First-principles data

According to ωB97M-V//ωB97X-D3(BJ), MoH(CO) → MoH + CO (gas phase) (remark: not checked against measurements) has a bond cleavage energy at 0 K of 0.84 eV.
According to transition-state theory on rev-vdW-DF2//r2SCAN+rVV10, the reaction O-H* + Ru(tmm)(CO)3 → O-Ru(CO)3(tmm·H)* (Ru(tmm)(CO)3 = tricarbonyl(trimethylenemethane)ruthenium) at a full inhibitor layer of (dimethylamino)trimethylsilane (bound by SiMe3(NMe2) + H* → SiC3H9* + C2H7N; 2.8 per nm²) on Cu2O(100) with 5.6 bridging OH per nm² (a model of copper's native oxide) (1.43 nm² cell, gas at 10 Pa) (remark: not checked against measurements; from a constrained structure, not a true saddle; with estimated vibrations) has an Arrhenius activation energy of the surface reaction starting from the adsorbed state at 250 °C of 4.00 eV, a log10[k(250 °C)/s⁻¹] for the adsorbed precursor state reacting of -25.7 and a log10 of the fraction of impinging molecules that react at 250 °C of -41.6.
At the transition-state theory on r2SCAN+rVV10 level, the reaction [C5H6O2]H* + Hf(NEtMe)4 → [C5H6O2]Hf(NEtMe)3* + HNEtMe (Hf(NEtMe)4 = tetrakis(ethylmethylamido)hafnium) at a full inhibitor layer of acetylacetone (enol) (bound by Hacac → C5H7O2* + ½ H2; 2.5 per nm²) on clean (0001) facet of Ru (surface cell area 1.57 nm², p = 10 Pa) (remark: not checked against measurements; with estimated vibrations) shows an Arrhenius activation energy for product desorption into the gas phase at 250 °C of 0.86 eV, a log10 of the pre-exponential factor for product desorption in s⁻¹ at 250 °C of 16.1 and a log10 of the rate coefficient for desorption of the gaseous product in s⁻¹ at 250 °C of 7.9.
According to LC-ωPBE-D3(BJ)/SMD//B3LYP-D4, Ti–O scission in TiO2 by NH2OH(aq) (attacking atom: O, cluster model: Ti(OH)3-OTi(OH)3) (adduct-free direct pathway, 1 M etchant, 3 added explicit waters) (remark: this method missed its lab check; in ωB97M-V/SMD it lies below a neighboring minimum, so is no barrier from that side; includes the metal's uptake of water; the metal may hold too few waters; forms with a further bridge, which can be much lower, were left out) has a Gibbs energy of the transition state relative to the separated reactants (Ti-O forms and Ti-O breaks, 25 °C) of 26.5 kJ/mol.